Calculations on GdYSb2 (R-3m) with PET-OMat-S (machine-learned potential) yield a lowest ω_opt(Γ) (< 0 if imaginary) of 95.98 cm⁻¹.
Calculations on In3PAsSb (Imm2) with DFT-PBE yield a lowest ω_opt(Γ) (< 0 if imaginary) of 42.57 cm⁻¹.
Calculations on Ti2IrNiGe2 (Pmn21) with DFT-PBE yield a lowest ω_opt(Γ) (< 0 if imaginary) of 66.39 cm⁻¹.
Calculations on Ca2SbCl (P3m1) with PET-MAD-S 1.6 (machine-learned potential) yield a lowest ω_opt(Γ) (< 0 if imaginary) of 70.13 cm⁻¹.
Calculations on CoNiCu (C2/m) with PET-OMat-S (machine-learned potential) yield a lowest ω_opt(Γ) (< 0 if imaginary) of 105.9 cm⁻¹.
With DFT-PBE, we obtain for AgCuBr2 (R3m) a lowest ω_opt(Γ) (< 0 if imaginary) of 24.09 cm⁻¹.
Calculations on Li3Ga2AlO6 (C2/m) with MACE-MPA-0 (machine-learned potential) yield a lowest ω_opt(Γ) (< 0 if imaginary) of 154.2 cm⁻¹.
With PET-OMat-S (machine-learned potential), we obtain for FeCu4Al5 (C2/m) a lowest ω_opt(Γ) (< 0 if imaginary) of 90.62 cm⁻¹.
Calculations on MgCu3 (R-3m) with EAM (force field) yield a lowest ω_opt(Γ) (< 0 if imaginary) of 70.74 cm⁻¹.
Calculations on HfSnS4 (Imma) with PET-OMAD-S (machine-learned potential) yield a lowest ω_opt(Γ) (< 0 if imaginary) of 41.17 cm⁻¹.
With EAM (force field), we obtain for FeCo2Ni4 (R-3m) a lowest ω_opt(Γ) (< 0 if imaginary) of 57.16 cm⁻¹.
Calculations on Ru2CoCuAl2 (Cmmm) with MACE-MPA-0 (machine-learned potential) yield a lowest ω_opt(Γ) (< 0 if imaginary) of 80.31 cm⁻¹.
With PET-OMAD-S (machine-learned potential), we obtain for TiMoN2 (P-6m2) a lowest ω_opt(Γ) (< 0 if imaginary) of 204.5 cm⁻¹.
With PET-OMAD-S (machine-learned potential), we obtain for ZrTiSi2 (Pmn21) a lowest ω_opt(Γ) (< 0 if imaginary) of 154.3 cm⁻¹.
Calculations on GaAlAsSb (P3m1) with MACE-MPA-0 (machine-learned potential) yield a lowest ω_opt(Γ) (< 0 if imaginary) of 60.47 cm⁻¹.
With PET-MAD-S 1.6+D3(BJ) (machine-learned potential), we obtain for B4N3P (R-3m) a lowest ω_opt(Γ) (< 0 if imaginary) of 50.32 cm⁻¹.
Calculations on GeSi2C2Sn (P3m1) with MACE-MPA-0 (machine-learned potential) yield a lowest ω_opt(Γ) (< 0 if imaginary) of 69.99 cm⁻¹.
Calculations on Cs4PBr (R-3m) with DFT-PBE yield a lowest ω_opt(Γ) (< 0 if imaginary) of 29.65 cm⁻¹.
With rev-vdW-DF2, we obtain for SnZnSSe (R3m) a lowest ω_opt(Γ) (< 0 if imaginary) of 32.71 cm⁻¹.
Calculations on RuNiSi4 (C2/m) with PET-OMat-S (machine-learned potential) yield a lowest ω_opt(Γ) (< 0 if imaginary) of 99.10 cm⁻¹.
Calculations on lithium thiogallate (I-42d) with DFT-PBE yield a lowest ω_opt(Γ) (< 0 if imaginary) of 115.1 cm⁻¹.
With PET-OMat-S (machine-learned potential), we obtain for SnGeSiN4 (P21/m) a lowest ω_opt(Γ) (< 0 if imaginary) of 91.08 cm⁻¹.
Calculations on SnSi2Ge3 (P3m1) with PET-OMAD-S (machine-learned potential) yield a lowest ω_opt(Γ) (< 0 if imaginary) of 40.32 cm⁻¹.
Calculations on AuGaTe2 (P3m1) with PET-OMat-S (machine-learned potential) yield a lowest ω_opt(Γ) (< 0 if imaginary) of 27.60 cm⁻¹.